Computed values

With HSE06 ΔSCF on r²SCAN geometries, we obtain for Y on Hf's site next to Y on Zr's site in HfZrO4 (Pc) (polar orthorhombic phase, Hf and Zr in alternate (001) planes, charge 0, atom: Y with 7 O at 2.17 to 2.38 Å, part of the defect) (remark: such values missed their lab check, which had only other elements) a core-level Y 3d binding-energy shift (relative to Y on Hf's site at charge -1) of 0.18 eV.